K<sub>2</sub>MgPu<sub>3</sub>O<sub>12</sub> (P-1) was studied in r2SCAN+U, where its net magnetic moment equals 0.11 μB/atom. Within r2SCAN, La<sub>3</sub>RhSn (Pnma) is found to have a states at the Fermi level per eV per atom of its element (La 5d) of 0.83, a states at the Fermi level per eV per atom of its element (La 4f) of 0.077, a states at the Fermi level per eV per atom of its element (Rh 4d) of 0.14, a states at the Fermi level per eV per atom of its element (Sn 5s) of 0.018 and a states at the Fermi level per eV per atom of its element (Sn 5p) of 0.33. Within r2SCAN, dhcp praseodymium (P6<sub>3</sub>/mmc) is found to have an absorption of a small sphere in water (400 to 700 nm) of 15 μm²/μm³ and an absorption of a small sphere in water (700 to 1350 nm) of 4.2 μm²/μm³. Within r2SCAN, G-phase Nb<sub>6</sub>Co<sub>16</sub>Ge<sub>7</sub> is found to have a states at the Fermi level of 0.44 per eV per atom. Within HSE06, LiGaPaCl<sub>6</sub> (P-31c) is found to have a calculated band gap of 3.36 eV. Within r2SCAN, Sc<sub>3</sub>AsP<sub>2</sub> (P-3m1) is found to have a volume of 19.4 Å³/atom. Within r2SCAN+U, MgMnGeO4 (Pnma) is found to have an energy above hull of 4 meV/atom and a density of 4.40 g/cm³. Ca<sub>6</sub>VN<sub>5</sub> (P6<sub>3</sub>/mcm) was studied in r2SCAN, where its energy above hull equals 39 meV/atom, its cohesive energy equals 4.57 eV/atom and its density equals 2.89 g/cm³.